First-principles data

MS1 run on K2NaPb2Cl8 [P-1] (remark: doubtful: it includes the strain energy of another functional's geometry) finished: energy of mixing from K3Pb2Cl8 and Na3Pb2Cl8 in the P-1 structure = -3.241 meV/atom